According to r2SCAN+U, PdNi<sub>3</sub>Tl<sub>4</sub>O<sub>14</sub> (01-12) (space group R-3m) (non-spin-polarized) has an E<sub>surf</sub> of 1.8 J/m2.
According to r²SCAN, NbYB<sub>4</sub> (110) (space group Pbam) has an E<sub>surf</sub> of 2.5 J/m2.
At the r2SCAN+rVV10 level, AlGaSc<sub>2</sub> (111) (space group Fm-3m) shows an E<sub>surf</sub> of 1.5 J/m2.
According to r2SCAN+rVV10, tin ditelluride (10-12) (space group P-3m1) has an E<sub>surf</sub> of 0.3 J/m2.